With DFT-PBEsol, we obtain for a (010)-oriented ordered Cd0.5Zn0.5S0.5Se0.5 surface (space group Pm) (film 18.1 angstroms in thickness) an electron affinity of 4.30 eV.
Calculations on Mo4GaSe8 (space group I-4m2) with AM05 (remark: doubtful: the smearing may have much effect on the result) yield a largest atomic spin magnetic moment of 0.174 μB.
Calculations on a (110)-oriented SrTcO3 surface (space group C2/m) (film 10.4 angstroms in thickness) with DFT (r2SCAN) yield an electron affinity of 3.02 eV.
With HISS+SOC, we obtain for ordered Al0.625Ga0.375P0.5As0.5 (space group P1) (remark: doubtful: it includes the strain energy of another functional's geometry) a mixing enthalpy with respect to C2/m Al2PAs and C2/m Ga2PAs of 20.82 meV atom⁻¹.
Calculations on the point defect V_Au^{×} (next to 5 Au and 5 Mn) in Mn2Au3Al (space group P4mm) (24-atom supercell) with WC yield a D(E) averaged from about 0.4 eV below to about 0.4 eV above E_F of 0.486 states/eV per atom, an electron spin polarization in an energy window around E_F of -33.26 %, a total spin moment per cell of 33.31 μB and a largest atomic spin magnetic moment of 4.205 μB.
With DFT (r2SCAN), we obtain for a (010)-oriented ordered TaNiGe0.5Si0.5 surface (space group Pmc21) (film 14.1 angstroms in thickness) a surface energy of 2.56 J m-2.
With PET-OMat-S (machine-learned potential), we obtain for a (110)-oriented Rb2PdH2 surface (space group I4/mmm) (film 9.0 angstroms in thickness) a surface energy of 0.15 J m-2.
Calculations on YZr3C2S2 (space group P3m1) with DFT-PBEsol yield a formation enthalpy of -1.44 eV atom⁻¹.
Calculations on a (10-10)-oriented La3MnGa3Ge2 surface (space group P-62m) (film 18.7 angstroms in thickness) with TASK (remark: not the ground state) yield a D(E) averaged from about 0.2 eV below to about 0.2 eV above E_F of 0.429 states/eV per atom, an electron spin polarization in an energy window around E_F of -11.89 % and a largest atomic spin magnetic moment of 3.916 μB.
Calculations on the point defect Co_S^{×} in cobalt sulfate (space group Pnma) (48-atom supercell) with DFT (r2SCAN) (remark: not the ground state) yield a total spin moment per cell of 27 μB and a largest atomic spin magnetic moment of 2.763 μB.
Calculations on a (001)-oriented CoPt4Cu5 surface (space group P-1) (film 11.3 angstroms in thickness) with r2SCAN+rVV10 yield a surface energy of 2.30 J m-2.
With DFT (r2SCAN), we obtain for ordered Mg0.5Zn0.25Cd0.25S (space group Cm) a calculated band-gap energy of 2.79 eV.